Calculated properties

Crystal	Space group	Case	Functional	Result
CuGaS2	Pmn21	Ge substituting for Ga, 25% Ge	r2SCAN	lattice constant a 3.864 Å; lattice constant b 7.479 Å; lattice constant c 5.325 Å; mean distance from the doped site to its 4 nearest neighbours 2.468 Å; change in volume per atom 2.338 %
silica	Fddd, no. 70	B-for-Si substitution (BSi), 1-in-12 replacement	PBEsol	lattice constant a 4.686 Å; lattice constant b 9.374 Å; lattice constant c 14.67 Å; mean distance from the doped site to its 4 nearest neighbours 1.457 Å; change in volume per atom -2.974 %
WMo3Te8	P-6m2, no. 187	-	rVV10	lattice constant a 3.598 Å; lattice constant c 28.46 Å
RuCoSi2	P4/mmm, no. 123	-	PBEsol	lattice constant a 2.875 Å; lattice constant c 5.525 Å; density 7.860 g/cm³; mean distance to the nearest neighbour 2.434 Å; shortest distance between two atoms 2.408 Å
full-Heusler Co2FeSi	-	Ge-for-Si substitution (GeSi), 25% Ge doping	PBE	lattice constant a 5.655 Å; mean distance from the doped site to its 8 nearest neighbours 2.477 Å; change in volume per atom 1.536 %
TaWS4	-	two-dimensional crystal	PBEsol	lattice constant a 3.232 Å; lattice constant b 5.612 Å; height between the outermost atoms 3.121 Å
Li9Bi2Sb	Immm	-	r2SCAN	lattice constant a 4.707 Å; lattice constant b 6.635 Å; lattice constant c 14.12 Å; density 4.536 g/cm³; mean distance to the nearest neighbour 2.857 Å; shortest distance between two atoms 2.838 Å
CoCu5	P-3m1	Pd substituting for Cu (site 1 of 3), 5% Pd	PBEsol	lattice constant a 2.513 Å; lattice constant c 12.40 Å; mean distance from the doped site to its 12 nearest neighbours 2.538 Å; change in volume per atom 1.665 %